DFT results

A Ga atom (bonded to 5 O; 2.89 Å from the defect) at interstitial H (charge -1; as a hydroxyl; nearest metals Ga at 2.4 Å, Ga at 2.6 Å, Ga at 2.7 Å, Ga at 2.8 Å and Ga at 2.9 Å) in Ga2O3 in the amorphous state was studied in LAK on r2SCAN geometries (remark: such values missed their lab check; a learned potential made the glass; metals trap two of the electrons, and in HSE06 such forms are almost never as stable as charge +1; includes a lasting rearrangement of the glass), where its NQCC C_Q for Ga-71 equals 13.4 MHz.
A Ga atom (bonded to 4 O; 3.97 Å from the defect) at an O vacancy (charge +2; the missing O was bonded to 1 In and 3 Ga; nearest metals In at 2.0 Å, Ga at 2.2 Å, Ga at 2.4 Å, Ga at 2.8 Å and Ga at 3.3 Å) in amorphous In-Ga oxide (In:Ga = 1:5) was studied in HSE06 on r2SCAN geometries (remark: such values missed their lab check; a learned potential made the glass; includes a lasting rearrangement of the glass), where its NQCC C_Q for Ga-71 equals 27.0 MHz.
Within HSE06 on r2SCAN geometries, a Ga atom (bonded to 5 O at 1.90 to 2.17 Å) in amorphous InGaZnO4 with a low mass density of 4.75 g cm⁻³ (defect-free, melt-quenched sample 5) (remark: such values missed their lab check; a learned potential made the glass) is found to have a NQCC C_Q for Ga-71 of -16.3 MHz.
Within DFT (r2SCAN), a Ga atom (bonded to 5 O; to 6 O without the defect; 2.11 Å from the defect) at an O vacancy (charge +2; the missing O was bonded to 1 In and 2 Ga; nearest metals Ga at 2.1 Å, In at 2.4 Å, Ga at 2.5 Å, Ga at 3.2 Å and Ga at 3.4 Å) in In-Ga-Zn oxide (amorphous, 1:2:1 metal atomic ratio) (remark: such values missed their lab check; a learned potential made the glass) is found to have a NQCC C_Q for Ga-71 of -22.5 MHz and a η (EFG) of 0.07.